First-principles data

GaBr₂ [C2/m] (under 3 GPa pressure) was studied in rev-vdW-DF2, where its calculated direct gap Eg,dir equals 2.155 eV.
Within HSE06, Al₅InP₂As₄ [P3m1] is found to have a calculated direct gap Eg,dir of 2.018 eV and an optical transition energy (median) of 5.390 eV.
Within B3PW91, C12H12N2S2 [P-1] (at 3 GPa) is found to have a calculated direct gap Eg,dir of 3.833 eV.
Al6Sb5As [Cm] was studied in HSE06@PBE, where its calculated direct gap Eg,dir equals 1.669 eV.
Within GW (G₀W₀@r2SCAN), Sc₆InBAl₄N₁₂ [Cm] is found to have a calculated direct gap Eg,dir of 3.102 eV.
Ac₂S₂Te [P-3m1] was studied in CAM-B3LYP, where its calculated direct gap Eg,dir equals 6.066 eV.
AlRhRuTi [F-43m] was studied in r2SCAN (remark: doubtful: the gap is so narrow that the bands may be crossed or inverted), where its calculated direct gap Eg,dir equals 0.114 eV.
Within DD-RSH-CAM, CaO₂ [I4/mmm] (under 4 GPa pressure) is found to have a calculated direct gap Eg,dir of 7.071 eV.
MoSr₃O₆ [C2/m] (under 20 GPa pressure) was studied in GW (G₀W₀@r2SCAN), where its calculated direct gap Eg,dir equals 4.436 eV and its optical transition energy (median) equals 10.13 eV.
C₈H₆Cl₄ [P-1] (constrained to the C₈H₆Br₄ lattice) was studied in r2SCAN+D3(BJ), where its calculated direct gap Eg,dir equals 3.677 eV.
LiGeNO [Pmmn] was studied in PBE0-1/3, where its calculated direct gap Eg,dir equals 4.805 eV.
YOCl [Pmmn] was studied in HSE06+D3, where its calculated direct gap Eg,dir equals 6.609 eV and its hole conductivity effective mass (directional harmonic mean) equals 1.759 m₀.